Simulation summary

Q: What does RPBE give for a B atom occupying a Si lattice site (B_{Si}) in orthorhombic titanium disilicide (#63) (Si 4c site with nearest-neighbor Si at 2.38 Å) (remark: not checked against measurements)?
A: The relative formation energy of B (most stable site = 0) under extreme Ti-rich conditions, at which a native defect forms at no energy cost is 0.00 eV, the relative formation energy of B (most stable site = 0) under extreme Si-rich conditions, at which a native defect forms at no energy cost is 0.00 eV and the formation energy above that of the most favorable B site, for chemical potentials at the middle of their allowed range is 0.00 eV.